Compound & Space group & Case & Method & Result \\
\hline
L21 InAg$_{2}$Sm & - & - & DFT (r2SCAN) & root-mean-square displacement of Sm along one axis at 0 K 0.038 Å; root-mean-square displacement of Ag along one axis at 0 K 0.048 Å; root-mean-square displacement of In along one axis at 0 K 0.041 Å \\
Ca$_{3}$Ga$_{2}$N$_{4}$ & #15 & at 300 K & DFT (r2SCAN) & 50% thermal conductivity accumulation frequency 71 1/cm; 90% thermal conductivity accumulation frequency 212 1/cm \\